r²SCAN predicts that NbRh (space group P4/mmm) has an energy of formation of -0.45 eV per atom.
HSE predicts that half-Heusler LiMgP (space group F4̄3m, cubic) has an energy of formation of -0.87 eV per atom.
r²SCAN predicts that Y3Au4Ga4 (space group Immm) has an energy of formation of -0.77 eV per atom.
r²SCAN gives SrMgSi (space group Pnma) an energy of formation of -0.47 eV per atom.
r²SCAN predicts that ZrTi3Ge2 (space group I4mm) has an energy of formation of -0.72 eV per atom.
r2SCAN+rVV10 predicts that ZnBeTe₂ (space group P4̄m2, tetragonal) has an energy of formation of -0.48 eV per atom.
r2SCAN+rVV10 predicts that CsLuCdTe₃ (space group Cmcm, orthorhombic) has an energy of formation of -1.24 eV per atom.
r2SCAN+rVV10 gives Y7CuI12 (space group R-3) an energy of formation of -1.37 eV per atom.
HSE06+D3 predicts that Nd₂NI₃ (space group C2/m, monoclinic) has an energy of formation of -1.66 eV per atom.
r²SCAN gives Cu₂Ga₂TeS₃ (space group C2, monoclinic) an energy of formation of -0.58 eV per atom.
GGA-PBEsol predicts that Nb₄AlC₂ (space group P6₃/mmc, hexagonal) has an energy of formation of -0.57 eV per atom.
r²SCAN predicts that orthorhombic ZnSiN₂ (space group Pna2₁, orthorhombic) has an energy of formation of -0.97 eV per atom.
rev-vdW-DF2 gives 1T-TiTe₂ (space group P3̄m1, trigonal) an energy of formation of -0.71 eV per atom. Experiment gives it a formation enthalpy of -50.9 kcal/mol.
GGA-PBEsol gives WC-type ZrSe an energy of formation of -1.48 eV per atom.
r2SCAN+rVV10 predicts that KInSb₄ (space group Pnma, orthorhombic) has an energy of formation of -0.29 eV per atom.
r2SCAN+U predicts that CaV₄O₁₀ (space group Pmm2, orthorhombic) has an energy of formation of -2.56 eV per atom.